Computed values

Crystal & Symmetry & System & Theory & Remark & Result \\
\hline
Pd2Si & P-62m & interstitial O, most stable site, O taken from H2O with release of H2 & r2SCAN+rVV10 on rescaled r2SCAN geometries & not checked against measurements & heat of solution without zero-point correction 1.93 eV; ZPE-corrected solution energy (ZPE from r2SCAN) 1.69 eV \\
TiN(111) capped by 1 ML O in the next-layer N positions, with one in three O bearing H & - & reaction O-H* + MoO2Cl2 → O-MoOCl2(OH)*, 0.93 nm² surface unit cell & RPBE//r2SCAN+rVV10 & r2SCAN+rVV10 missed its lab check on barriers; crowded by its periodic images; the adsorbed molecule is an ion & energy barrier with respect to the adsorbed state 0.13 eV \\
gas-phase reaction MoF5I → MoF5 + I & - & - & PBE0-D3(BJ) & - & initial-state Mo-I bond length for the ligand that is lost 2.618 Å; total Mayer-Wiberg bond order to the leaving ligand 1.16; relaxed force constant (1/compliance constant) of the scissile bond 178 N/m; sum of Bader atomic charges over the leaving ligand in the reactant -0.20 e; ΔE_elec for dissociation into unrelaxed fragments 198 kJ mol⁻¹ \\
the gas-phase dissociation HNsBu2⁺ → CH3CH2CH(CH3)NHC(CH3)CH2CH3 + H⁺ & - & parent molecule: di-sec-butylamine & ωB97M-V//ωB97X-D3(BJ) & not checked against measurements & 0 K dissociation energy 9.64 eV \\